optB86b-vdW+U run on monoclinic TaVNb2O10 [No. 6] (remark: doubtful: it includes the strain energy of another functional's geometry) finished: energy of mixing from TaNbO5 and VNbO5 in the Pmc21 structure = 3.308 meV/atom